Calculated properties

Rb3Co3F14 in C2/m by r2SCAN+U → formation enthalpy -2.28 eV atom⁻¹